BGaP$_{2}$ (P3m1), Si$_\text{B}$ defect (site 2 of 2), 1 in every 8 substituted
functional: vdW-DF-cx
remark: doubtful: it includes the strain energy of another functional's geometry
ΔE$_{sub}$: 0.36 eV

Cu$_{3}$Pt (Fmmm)
functional: DFT (r2SCAN)
volume: 12.5 Å^3/atom

CaMo$_{6}$Te$_{6}$ (P$\bar{6}$), Mo$_\text{i}$ (q = 0) defect, calculated in a cell of 26 atoms
functional: DFT (r2SCAN)
M$_{tot}$ per cell: 3.972 Bohr magnetons
largest single-site spin moment (m$_{max}$): 3.537 Bohr magnetons

Hf$_{5}$Sn$_{4}$ (P6$_{3}$/mcm), Sn$_\text{Hf}$ (q = 0) defect (14-fold site), in the hafnium-rich limit, using a cell of 36 atoms
functional: hybrid DFT (HSE06)
remark: doubtful: it includes the strain energy of another functional's geometry
formation energy: 3.02 eV

Hg$_{3}$Se$_{2}$Te$_{3}$Zn$_{2}$ (Cm), Hg$_\text{Zn}$ (q = 0) defect (next to 2 Se and 2 Te), 30-atom simulation cell, with respect to the elemental phases
functional: DFT (PBEsol)
formation energy: 0.61 eV

Mo$_{3}$W$_{4}$ (C2/m), V$_\text{W}$ (q = 0) defect (site 2 of 2), in the molybdenum-rich limit, using a cell of 28 atoms
functional: hybrid DFT (HSE06)
remark: doubtful: it includes the strain energy of another functional's geometry
formation energy: 4.18 eV

MnNSiY, slab model of the (100) surface, thickness ≈ 7 Å, indices referred to the ordered cell, Ni substituted for the outermost Mn
functional: DFT (PBEsol)
WF: 3.46 eV

Al$_{3}$V$_{2}$ (P4$_{1}$32), (110) slab, d$_{slab}$ = 9.4 Å
functional: hybrid DFT (HSE06)
remark: doubtful: it includes the strain energy of another functional's geometry
specific surface energy: 2.00 J/m²